First-principles data

Formula & Symmetry & System & Theory & Result \\
\hline
hexagonal Ni-Cu compound Ni$_{3}$Cu & P$\bar{6}$m2 & (10$\bar{1}$1)-oriented surface, Ni-terminated, with Ni and Cu beneath and, on the other side, Ni-terminated, with Cu beneath & DFT-r2SCAN & surface energy γ̄ (mean of top and bottom surfaces) 2.15 J/m^2; average tensile surface stress (τ$_{11}$ + τ$_{22}$)/2 1.8 N/m \\
hexagonal samarium zinc germanide Sm$_{2}$Zn$_{6}$Ge$_{3}$ & P$\bar{6}$2m & (0001)-oriented surface, Zn$_{3}$Ge$_{3}$-terminated, with Sm$_{2}$Zn$_{3}$ beneath and, on the other side, Sm$_{2}$Zn$_{3}$-terminated, with Zn$_{3}$Ge$_{3}$ beneath & DFT-r2SCAN & surface energy γ̄ (mean of top and bottom surfaces) 1.32 J/m^2; average tensile surface stress (τ$_{11}$ + τ$_{22}$)/2 1.5 N/m \\
Hf2Ru3Sb2 & R3m & (01-15) surface, ending in Hf over Ru and Sb and, on the other side, ending in Sb over Ru and Hf & DFT-r2SCAN & surface energy γ̄ (mean of top and bottom surfaces) 1.92 J/m^2; average tensile surface stress (τ$_{11}$ + τ$_{22}$)/2 1.7 N/m \\
tetragonal indium tin selenide In$_{2}$SnSe & I$\bar{4}$2d & (101)-oriented surface, terminated by half a plane of In, with Se, In and Se beneath and, on the other side, terminated by half a plane of In, with Sn, In and Sn beneath & r2SCAN+rVV10 & surface energy γ̄ (mean of top and bottom surfaces) 0.58 J/m^2; average tensile surface stress (τ$_{11}$ + τ$_{22}$)/2 0.7 N/m \\
FeCoGa & I4mm & (001) surface, ending in half a plane of Ga over Fe and, on the other side, ending in half a plane of Ga over Co & DFT-r2SCAN & surface energy γ̄ (mean of top and bottom surfaces) 1.82 J/m^2; average tensile surface stress (τ$_{11}$ + τ$_{22}$)/2 1.9 N/m \\
hexagonal thulium silver silicide TmAgSi & P$\bar{6}$2m & (11$\bar{2}$1)-oriented surface, terminated by 2 Si, with 2 Tm beneath and, on the other side, AgSi-terminated, with Tm beneath & DFT-r2SCAN & surface energy γ̄ (mean of top and bottom surfaces) 1.35 J/m^2; average tensile surface stress (τ$_{11}$ + τ$_{22}$)/2 1.0 N/m \\
Ca7NbSi4O17F & Pc & (11-1) surface, ending in half a plane of O over Ca & DFT-r2SCAN & surface energy γ̄ (mean of top and bottom surfaces) 1.01 J/m^2; position of filled surface states above the valence band edge 0.97 eV; average tensile surface stress (τ$_{11}$ + τ$_{22}$)/2 1.0 N/m \\
monoclinic yttrium scandium oxide Y$_{7}$ScO$_{12}$ & C2/c & (110)-oriented surface, YO$_{2}$-terminated, with Y$_{2}$O$_{2}$ beneath and, on the other side, Y-terminated, with Y$_{2}$O$_{3}$ beneath & DFT-r2SCAN & surface energy γ̄ (mean of top and bottom surfaces) 1.35 J/m^2; position of filled surface states above the valence band edge 0.35 eV; onset of empty surface states below the bulk CB edge 0.80 eV; average tensile surface stress (τ$_{11}$ + τ$_{22}$)/2 0.4 N/m \\